First-principles data

epsilon-tricopper antimonide (100) surface [#59] | r²SCAN | surface energy per unit area: 0.43 J/m²
cubic LiCu$_{3}$ (211) surface [#221] | r²SCAN | surface energy per unit area: 1.39 J/m²
tetragonal HfZnGa$_{2}$ (211) surface [#123] | GGA-PBEsol | surface energy per unit area: 1.55 J/m²
hexagonal V$_{4}$SiC$_{3}$ (20$\bar{2}$1) surface [#194] | r²SCAN | surface energy per unit area: 2.14 J/m²
orthorhombic Hf$_{8}$O$_{15}$ (011) surface [#44] | r²SCAN | surface energy per unit area: 1.23 J/m²
monoclinic Ag$_{2}$HgSiTeS$_{3}$ (111) surface [#8] | r²SCAN+rVV10 | surface energy per unit area: 0.41 J/m²
trigonal Ba$_{3}$Ti$_{3}$O$_{6}$(BO$_{3}$)$_{2}$ (0001) surface [#157] | r²SCAN (remark: may be polar) | surface energy per unit area: 0.98 J/m²
LiSrP [P63/mmc], (10-10) surface | r²SCAN+rVV10 | surface energy per unit area: 0.94 J/m²
InTaN2 [I-42d], (100) surface | r²SCAN+rVV10 | surface energy per unit area: 1.03 J/m²
tetragonal CuBe$_{2}$BS$_{4}$ (110) surface [#82] | r²SCAN+rVV10 | surface energy per unit area: 1.25 J/m²
monoclinic Rb$_{6}$PdGe$_{4}$Cl$_{24}$ (11$\bar{2}$) surface [#8] | r²SCAN+rVV10 | surface energy per unit area: 0.15 J/m²
tetragonal LiHg$_{2}$InS$_{4}$ (001) surface [#121] | r²SCAN | surface energy per unit area: 0.23 J/m²
C40 niobium disilicide (10$\bar{1}$0) surface [#180] | GGA-PBEsol | surface energy per unit area: 2.46 J/m²
rhombohedral In$_{3}$AlO$_{6}$ (21$\bar{3}$4) surface [#148] | r²SCAN | surface energy per unit area: 1.37 J/m²
monoclinic Tl$_{2}$Sn$_{2}$S$_{5}$ (010) surface [#15] | r²SCAN+rVV10 | surface energy per unit area: 0.35 J/m²
hexagonal Ca$_{3}$Mg$_{6}$SnGeSi$_{3}$ (11$\bar{2}$1) surface [#173] | r²SCAN (remark: may be polar) | surface energy per unit area: 0.96 J/m²
tetragonal Mo$_{3}$Sb$_{5}$Te$_{2}$ (112) surface [#139] | r²SCAN+rVV10 | surface energy per unit area: 1.28 J/m²
cubic LiCa$_{3}$O (211) surface [#221] | r²SCAN | surface energy per unit area: 0.58 J/m²
cubic Li$_{3}$TaTe$_{4}$ (100) surface [#215] | r²SCAN+rVV10 (remark: may be polar) | surface energy per unit area: 0.39 J/m²
orthorhombic YInSiO$_{4}$ (010) surface [#62] | r²SCAN | surface energy per unit area: 0.37 J/m²
orthorhombic CaRhSn$_{2}$ (170) surface [#63] | r²SCAN | surface energy per unit area: 0.82 J/m²
orthorhombic BaAg$_{7}$Al (001) surface [#44] | r²SCAN | surface energy per unit area: 0.66 J/m²
tetragonal FeAl$_{2}$N$_{3}$ (101) surface [#119] | r²SCAN (remark: may be polar) | surface energy per unit area: 2.52 J/m²
rhombohedral Ca$_{3}$GeSe$_{4}$ (0001) surface [#166] | r²SCAN+rVV10 | surface energy per unit area: 0.36 J/m²